crystal & symmetry & theory & calculated bandgap [eV] \\
\hline
orthorhombic ordered Mg$_{0.2}$Hg$_{0.8}$Se$_{0.2}$Te$_{0.8}$ & Imm2, No. 44 & HISS+SOC & 0.5 \\